Calculated properties

Task: estimate the r2SCAN meta-GGA result for hexagonal LaYZn2Ge2 in P63/mmc.
Answer: formation energy -0.81 eV/atom

Q: What does r2SCAN meta-GGA give for tetragonal YRhAu2 in I-4m2?
A: The formation energy is -0.66 eV/atom.

Task: estimate the r2SCAN meta-GGA result for tetragonal La2Ni3IrSb4 in P-4m2.
Answer: formation energy -0.72 eV/atom

Q: What does r2SCAN+U give for tetragonal Mg30CoHfO32 in P4/mmm?
A: The formation energy is -2.95 eV/atom.